polar orthorhombic (Pca21) HfO₂, (001) film at -3% biaxial strain, single domain, axis 1 the long one and 3 along the polarization as counted from fluorite; LDA (remark: not checked against measurements); elastic constant C44: 101 GPa; elastic constant C55: 118 GPa; elastic constant C66: 170 GPa
a-SiO₂ slab with 4.1 surface OH per nm², reaction O-[C3H9Si]* + Ru(EtCp)2 → O-Ru(EtCp)* + [C3H9Si]EtCp (Ru(EtCp)2 = bis(ethylcyclopentadienyl)ruthenium) at a full inhibitor layer of (diethylamino)trimethylsilane (bound by SiMe3(NEt2) + H* → SiC3H9* + C4H11N; 2.8 per nm²), less one molecule per cell,, 1.45 nm² cell; r2SCAN+rVV10 (remark: not checked against measurements; a higher saddle may lie on the way; from a constrained structure, not a true saddle; one patch of a glass that a learned potential made; the slab has a lower form); TS energy relative to separated reactants: 3.05 eV; activation energy E_a referenced to the adsorbed state: 3.87 eV
breakup of surface-bound CNC(CH₂)NC into adsorbed CH₂CNC and CN fragments on the (0001) face of ruthenium already carrying 7.9 CH per square nanometer, 1.02 nm² cell; rev-vdW-DF2 (remark: the layer has a lower arrangement that the search missed; counts from the reactant's rearranged layer); N-C bond length in the transition state (breaking bond): 2.13 angstrom; imaginary frequency of the transition state (magnitude, rigid slab): 176 cm⁻¹; Bader charge on the adsorbate in the transition state (net): -1.32 e; ΔZPE‡ (forward): -0.09 eV
bare amorphous InGaZnO4, surface Ga atom (bonded to 4 O, and to N of the adsorbate; 2.0 Å below the adsorbate-free surface's top heavy atom) beside intact adsorbed Zr(NMe2)4, coverage 0.86 per nm²; PBEsol ΔSCF on r2SCAN+rVV10 geometries (remark: its lab check passed, but had no case like this; one small patch, and a learned potential made the glass; partly dissociated, with a bond stretched by over 18%); Ga 2p3/2 chemical shift referenced to the substrate's own Ga 2p3/2 line: 0.02 eV
the 180° domain wall on (10-10) in wurtzite AgI, the zigzag inversion boundary IDB*, at +3% biaxial strain across the polar axis; r2SCAN+rVV10; average silver bond length within a domain: 2.845 angstrom; ⟨d(Ag)⟩ at the DW: 2.881 angstrom; Ag mean bond length (moving domain wall, transition state): 2.859 angstrom
α-Al2O3 (R-3c), Ir on Al's site, neutral; r²SCAN; off-center displacement of Ir: 0.08 angstrom
gas-phase dissociative electron attachment e⁻ + SnMeBr3 → SnBr3 + CH3⁻; PBE0-D3(BJ)//ωB97X-D3(BJ) (remark: not checked against measurements); thermochemical onset at 0 K: 2.74 eV
bare W(110), reaction MoCl5 → MoCl4* + Cl* at a full inhibitor layer of N,N-dimethylaniline (bound by PhNMe2 → C8H10N* + ½ H2; 2.0 per nm²), less one molecule per cell,, 1.48 nm² cell, gas at 10 Pa; transition-state theory on r2SCAN+rVV10 (remark: not checked against measurements; the product can fall back, so it assumes a further step that takes 1 s; with estimated vibrations); log10 of the site-normalized net reaction rate in s⁻¹ at 250 °C, with competing channels neglected: -0.7; log10 of the site-normalized net reaction rate in s⁻¹ at 400 °C, with competing channels neglected: -0.3; log10 of the site-normalized net reaction rate in s⁻¹ at 550 °C, with competing channels neglected: -0.1
hydroxylated monoclinic ZrO2(-111), with 4.5 bridging OH per nm², reaction O-H* + Mo(MeCp)(CO)2(NO) → O-Mo(CO)2(NO)* + MeCpH (Mo(MeCp)(CO)2(NO) = dicarbonyl(methylcyclopentadienyl)(nitrosyl)molybdenum), 1.33 nm² cell; r2SCAN+rVV10; d(Mo–O) of the new bond in the product: 1.97 angstrom
bare β-Mo2N(001); r2SCAN+rVV10 (remark: the surface is metastable, as it has a lower form); vacuum work function: 3.79 eV
bare Cu(111) slab, reaction MoCl5 → MoCl4* + Cl* at a full inhibitor layer of 3-hexyne (bound by hexyne → C6H9* + ½ H2; 2.7 per nm²), less one molecule per cell,, 1.48 nm² cell, gas at 10 Pa; transition-state theory on rev-vdW-DF2//r2SCAN+rVV10 (remark: not checked against measurements; an unconfirmed saddle; the inhibitors move aside, over an unknown barrier; with estimated vibrations); Arrhenius activation energy of the surface reaction starting from the adsorbed state at 400 °C: 0.22 eV; log10 k_fwd (k_fwd in s⁻¹, adsorbed reactant) at 400 °C: 11.5; base-10 logarithm of the reverse rate coefficient in s⁻¹ at 400 °C: 12.2; log10 of the forward rate per site in s⁻¹ at 400 °C, ignoring the reverse reaction: 4.1
4H-SiC, point defect Hf_Si, 4H polytype, quasi-cubic (k) Si site, neutral; GGA-PBEsol (remark: from a small supercell, whose images affect the defect strongly); Hf–C interatomic distance (3 closest C neighbours): 2.08 angstrom; stretching force constant between hafnium and each of its 3 nearest carbon atoms: 15.5 eV/Å²; separation between hafnium and its 4th closest neighboring carbon atom: 2.11 angstrom; spring constant along the line from hafnium to the 4th closest carbon atom: 13.5 eV/Å²
[SnCl₆]2- in aqueous media, octahedral, singlet; ωB97M-V/SMD//B3LYP-D4 with no outer waters; highest occupied molecular orbital (HOMO) energy: -9.716 eV; E_LUMO (possibly a diffuse state): -0.547 eV; ΔG_solv (implicit solvent): -658.0 kJ mol⁻¹; dipole moment relative to the centre of mass: 0.01 D
In-Ga-Zn oxide (amorphous, 3:1:2 metal atomic ratio), O atom (neighbours Zn at 2.01 Å (which has 5 O), In at 2.06 Å (4 O), In at 2.10 Å (6 O); 2.47 Å from the defect) at an O vacancy holding one H (charge +1; as H on metal; the missing O was bonded to 3 In and 1 Zn; nearest metals Zn at 1.8 Å, In at 2.1 Å, In at 2.5 Å, In at 2.6 Å and Zn at 3.6 Å); r²SCAN (remark: such values missed their lab check; a learned potential made the glass); NQCC C_Q for ¹⁷O: 4.17 MHz; EFG asymmetry parameter η: 0.46
MgO (No. 225), struck O lattice atom, bonded to 6 Mg, 184-atom cell at 0 K, kicked about 3° off [110], 44° from pointing at a bonded neighbour, on a line that passes 0.2 Å from the O atom 3.0 Å ahead, one trajectory after a recoil of 20.6 eV; r²SCAN (remark: not checked against measurements); maximum potential energy along the trajectory relative to the perfect crystal: 16.39 eV
atomic Cl adsorbed on Si(111), with one CH3 on each top Si atom, coverage 0.87 per nm²; r2SCAN+rVV10 (remark: the gap nearly closes, so it's sensitive to the cell and method); net atoms-in-molecules (Bader) charge on the adsorbate: -0.52 e; adsorption-induced change in vacuum level, ΔE_vac: 1.94 eV; size of the Hirshfeld-partitioned spin moment on the adsorbed species: 0.40 μB
cubic GaP, point defect O_P, charge +1, no free-carrier scattering, 1e20 defects/cm³; r2SCAN + T-matrix and Boltzmann transport (remark: this method missed its lab check on dopants that give free carriers; the defect's scattering is probably a little low); κ_L at 200 K: 46.8 W/m·K; κ_L at 400 K: 27.1 W/m·K; κ_L at 600 K: 19.6 W/m·K
two-atom system of uncharged Ru and Sb in free space, lowest electronic state found; scalar-relativistic r2SCAN; HOMO eigenvalue at an interatomic distance of 0.8 Å: -3.71 eV; HOMO eigenvalue at an interatomic distance of 0.9 Å: -4.97 eV; HOMO eigenvalue at an interatomic distance of 1 Å: -5.45 eV; HOMO eigenvalue at an interatomic distance of 1.1 Å: -5.18 eV; HOMO eigenvalue at an interatomic distance of 1.2 Å: -4.70 eV; HOMO eigenvalue at an interatomic distance of 1.3 Å: -3.70 eV
the aqueous cleavage of the Hf-O bond of Hf(OH)3-OSi(OH)3 (a cluster model of a silicate of Hf) by acid hydrolysis with H3O⁺, 3 further explicit waters, etchant at 1 mol/L, hydrolysis; LC-ωPBE-D3(BJ)/SMD//B3LYP-D4 (remark: this method missed its lab check; the metal has fewer neighbors than in many solids, so may react far more easily than its film; the metal may hold too few waters; ωB97M-V's barriers on metals are below measured ones; forms with a further bridge, which can be much lower, were left out); Gibbs energy of activation at 25 °C taken as the largest increase from the reactants or any preceding minimum: 62.8 kJ mol⁻¹; lg(k/s⁻¹) per bond from Eyring theory at 25 °C and c(etchant) = 1 mol/L: 1.8
amorphous In-Ga-Zn oxide (In:Ga:Zn = 1:2:1), Zn atom (with a share of the trapped electrons; neighbours O at 1.97, 2.02 and 2.22 Å; nearest metal Ga at 2.44 Å; 2.02 Å from the defect) at an O vacancy holding one H (charge -1; as H on metal; the missing O was bonded to 3 Ga; nearest metals Ga at 1.4 Å, Zn at 2.0 Å, Ga at 2.3 Å, Zn at 3.0 Å and Ga at 3.2 Å); LAK ΔSCF on r2SCAN geometries (remark: not checked against measurements; a learned potential made the glass; metals trap two of the electrons, and in HSE06 such forms are almost never as stable as charge +1; without the cell's charged background, about 0.2 eV higher per unit of positive charge); E_B(Zn 2p) − ⟨E_B(Zn 2p, defect-free film)⟩: 0.08 eV
chd adsorbed on Si-terminated tetragonal MoSi2(112), chd: 1,3-cyclohexadiene; detailed balance with unit sticking on RPBE//rev-vdW-DF2 (remark: the same calculation in rev-vdW-DF2 missed its lab check on binding energies); log10 of the desorption rate constant in s⁻¹ at 200 °C: 10.0; log10 of the desorption rate constant in s⁻¹ at 300 °C: 11.4; log10 of the desorption rate constant in s⁻¹ at 400 °C: 12.4
Cl-decorated Σ9 [1-10] (221) symmetrical tilt GB in CsCl-type RuAl (Cl on Ru sites), 1.25 solute atoms per nm²; PBEsol + Landauer transport (remark: the same calculation in r2SCAN missed its lab check on pure metals' clean boundaries; may not be converged); Δγ_GB (specific resistance change from the clean GB): 0.29 fΩ m²; resistance–area product (RA): 1.11 fΩ m²; mean electron reflectivity: 60.4 %; conductance per area from the Landauer formula: 0.5449 ×10¹⁵ S/m²
complex of substitutional C_B and a neighboring H adatom in an isolated h-BN monolayer; rev-vdW-DF2 (remark: not checked against measurements); E_b (positive if bound) for neutral defects: 3.59 eV
an O vacancy near the interface of HfO2/SiO2 on Si0.75Ge0.25(001) strained to Si, 0.7 Å into the amorphous SiO2 from interface 1, the upper (001) face of Si0.75Ge0.25 against SiO2, total charge 0, reaction: Si-Si + H2 → Si-H + H-Si; HSE06 + transition-state theory with a kT/h prefactor (remark: one path at one site in one model; not checked against measurements); log10(k_rev/s⁻¹) with zero-point energy correction at 125 °C: -15.9; log10(k_rev/s⁻¹) with zero-point energy correction at 400 °C: -3.9
wurtzite GaN (P63mc), vacancy of N, charge 0, spin 1/2, about Cs symmetry, nucleus: Ga with 4 N at 1.94 to 1.95 Å, 5.57 Å from the atom with the most spin, mean of 4 alike; r2SCAN on HSE06 geometries (remark: the isotropic part lacks core polarization; in a test radical the isotropic part was over 25% off the all-electron value); ⁶⁹Ga isotropic hyperfine coupling: 57.8 MHz; anisotropic part (A∥ − a_iso)/2 of the ⁶⁹Ga hyperfine interaction: 2.06 MHz
Sn-site Zn in free-standing 1T-SnS₂ single layer; r2SCAN+rVV10 (remark: the same atoms are lower as another defect; one charge is never the lowest in HSE06 (negative U); an unsure charge correction; such values missed their lab check); (+2/+1) double donor level above the valence band: 0.31 eV; (+2/+1) double donor level below the conduction band: 1.65 eV; (+2/+1) charge transition level relative to the vacuum level: -6.81 eV
gaseous CH2SiMe3, name: trimethylsilylmethyl radical; ωB97M-V without VV10//ωB97X-D3(BJ) (remark: not checked against measurements); α_iso (static, electronic): 11.6 Å3
Si₂H₆* dissociation to SiH₃SiH₂* + H* on (CH₃)₃CN/Mo(110) with 1.7 (CH₃)₃CN species/nm², 1.75 nm² cell; optB88-vdW//rev-vdW-DF2 (remark: not checked against measurements; an adsorbed state may be short-lived; only a state on top of the layer, and a chemisorbed one may have been missed; it may split as it lands); ΔE_r (each adsorbed species calculated separately): -2.71 eV
gas-phase reaction Fe(iPr-fmd)2 → Fe(iPr-fmd) + iPr-fmd, iPr-fmd: N,N'-diisopropylformamidinato; a collision-limit estimate on ωB97M(2)//PBE0-D3(BJ) (remark: not checked against measurements; a ground state's spin is unsure); log10 of the upper limit to the high-pressure-limit rate constant (s⁻¹) at 200 °C: -27.0; log10 of the upper limit to the high-pressure-limit rate constant (s⁻¹) at 300 °C: -18.7; log10 of the upper limit to the high-pressure-limit rate constant (s⁻¹) at 400 °C: -12.8
SiF₂* → SiF* + F* on Ir(211); harmonic transition-state theory on optB88-vdW//rev-vdW-DF2 (remark: the same calculation in rev-vdW-DF2 missed its lab check on barriers); log10 of the forward rate constant in s⁻¹ at 200 °C: 2.6; log10 of the forward rate constant in s⁻¹ at 300 °C: 4.3; log10 of the forward rate constant in s⁻¹ at 400 °C: 5.5; base-10 logarithm of the per-site reverse rate constant in s⁻¹ at 300 °C and unit coverages: 6.3; log₁₀ of the surface reaction probability per collision from the gas phase at 300 °C: 0.0
In-Ga-Zn oxide (amorphous, 2:1:2 metal atomic ratio), Ga atom (bonded to 4 O; 3.43 Å from the defect) at an O vacancy holding one H (charge +1; as H on metal; the missing O was bonded to 3 In and 1 Ga; nearest metals Ga at 1.8 Å, In at 2.4 Å, In at 2.5 Å, In at 2.5 Å and Ga at 3.6 Å); r²SCAN (remark: not checked against measurements; a learned potential made the glass; without the cell's charged background, about 0.2 eV higher per unit of positive charge; with the core hole its sign may differ); initial-state contribution to the Ga 1s binding energy shift from the average over Ga atoms in the defect-free film: -0.05 eV; initial-state Ga 1s core-level binding energy shift relative to the same atom in the defect-free structure: 0.09 eV
Ba-doped antipolar orthorhombic Pbca ZrO₂ with 3.12% Ba on the cation sites and 1.56% charge-compensating O vacancies on the O sites, clamped to the polar phase's (001) plane at -3% biaxial strain, in its own lowest orientation, one quasi-random Zr31BaO63 cell; r2SCAN+rVV10 (remark: not checked against measurements); energy relative to the polar orthorhombic Pca2_1 film: -84.2 meV per formula unit